[HSE12s] PbCd₃S₂Te₂ (No. 156), on the lattice of HgCd3S2Te2: computed E_gap = 1.2 eV
[QSGW] KZnSb (No. 187): computed E_gap = 1.6 eV